| Crystal | Space group | Theory | Result |
|---|---|---|---|
| KCoTiS<sub>3</sub> | P2<sub>1</sub>/m | r²SCAN | principal EFG component V<sub>zz</sub> at the K site -1.71 ×10²¹ V/m²; asymmetry parameter of the electric field gradient at K 0.46; unsigned quadrupole coupling constant (QCC) of K 2.49 MHz; highest nuclear quadrupole resonance frequency of potassium 1.29 MHz; principal EFG component V<sub>zz</sub> at the Co site 2.31 ×10²¹ V/m²; asymmetry parameter of the electric field gradient at Co 0.63 |
| La<sub>5</sub>Cu<sub>2</sub>Bi | I4/mcm | r²SCAN | principal EFG component V<sub>zz</sub> at the Cu site -2.06 ×10²¹ V/m²; asymmetry parameter of the electric field gradient at Cu 0.69; unsigned quadrupole coupling constant (QCC) of Cu 11.0 MHz; highest nuclear quadrupole resonance frequency of copper 5.92 MHz; principal EFG component V<sub>zz</sub> at the Bi site -21.0 ×10²¹ V/m²; asymmetry parameter of the electric field gradient at Bi 0.00 |
| Ba2AuGa7 | P-4m2 | r²SCAN | principal EFG component V<sub>zz</sub> at the Ba site -3.28 ×10²¹ V/m²; asymmetry parameter of the electric field gradient at Ba 0.48; unsigned quadrupole coupling constant (QCC) of Ba 18.7 MHz; highest nuclear quadrupole resonance frequency of barium 9.71 MHz |
| La<sub>6</sub>Ga<sub>2</sub>NF | Fm-3m | r²SCAN+rVV10 | principal EFG component V<sub>zz</sub> at the F site 0.00 ×10²¹ V/m² |
| Ta3Sb2S6 | P63/mcm | r²SCAN | principal EFG component V<sub>zz</sub> at the Ta site -11.3 ×10²¹ V/m²; asymmetry parameter of the electric field gradient at Ta 0.36; unsigned quadrupole coupling constant (QCC) of Ta 867 MHz; highest nuclear quadrupole resonance frequency of tantalum 183 MHz; principal EFG component V<sub>zz</sub> at the Sb site 31.0 ×10²¹ V/m²; asymmetry parameter of the electric field gradient at Sb 0.00 |
| La<sub>3</sub>N<sub>2</sub> | P-3m1 | r²SCAN+rVV10 | principal EFG component V<sub>zz</sub> at the N site 0.40 ×10²¹ V/m²; asymmetry parameter of the electric field gradient at N 0.00; unsigned quadrupole coupling constant (QCC) of N 0.199 MHz; highest nuclear quadrupole resonance frequency of nitrogen 0.149 MHz |
| Y3CuSnS7 | P63 | r²SCAN | principal EFG component V<sub>zz</sub> at the Sn site -3.27 ×10²¹ V/m²; asymmetry parameter of the electric field gradient at Sn 0.00 |
| Gd<sub>6</sub>Al<sub>2</sub>GeS<sub>14</sub> | P3 | r²SCAN | principal EFG component V<sub>zz</sub> at the Ge site -1.09 ×10²¹ V/m²; asymmetry parameter of the electric field gradient at Ge 0.00; unsigned quadrupole coupling constant (QCC) of Ge 5.19 MHz; highest nuclear quadrupole resonance frequency of germanium 0.864 MHz |
| LaRu<sub>2</sub>Ga<sub>3</sub> | Cmcm | r²SCAN | principal EFG component V<sub>zz</sub> at the La site -11.7 ×10²¹ V/m²; asymmetry parameter of the electric field gradient at La 0.65; unsigned quadrupole coupling constant (QCC) of La 58.4 MHz; highest nuclear quadrupole resonance frequency of lanthanum 12.0 MHz; principal EFG component V<sub>zz</sub> at the Ru site -8.06 ×10²¹ V/m²; asymmetry parameter of the electric field gradient at Ru 0.45 |
| MgMnInO<sub>4</sub> | P4<sub>1</sub>22 | r²SCAN+U | principal EFG component V<sub>zz</sub> at the Mg site 1.54 ×10²¹ V/m²; asymmetry parameter of the electric field gradient at Mg 0.69; unsigned quadrupole coupling constant (QCC) of Mg 7.39 MHz; highest nuclear quadrupole resonance frequency of magnesium 2.06 MHz; principal EFG component V<sub>zz</sub> at the Mn site -3.86 ×10²¹ V/m²; asymmetry parameter of the electric field gradient at Mn 0.28 |
| PbCrO4 | P21/c | r²SCAN | principal EFG component V<sub>zz</sub> at the Pb site 8.30 ×10²¹ V/m²; asymmetry parameter of the electric field gradient at Pb 0.30; principal EFG component V<sub>zz</sub> at the Cr site -1.66 ×10²¹ V/m²; asymmetry parameter of the electric field gradient at Cr 0.89; unsigned quadrupole coupling constant (QCC) of Cr 6.02 MHz; highest nuclear quadrupole resonance frequency of chromium 3.38 MHz |
| C10H12ClCuNO4 | P-1 | r²SCAN+rVV10 | principal EFG component V<sub>zz</sub> at the N site -7.97 ×10²¹ V/m²; asymmetry parameter of the electric field gradient at N 0.23; unsigned quadrupole coupling constant (QCC) of N 3.94 MHz; highest nuclear quadrupole resonance frequency of nitrogen 3.17 MHz; principal EFG component V<sub>zz</sub> at the Cu site -16.2 ×10²¹ V/m²; asymmetry parameter of the electric field gradient at Cu 0.02 |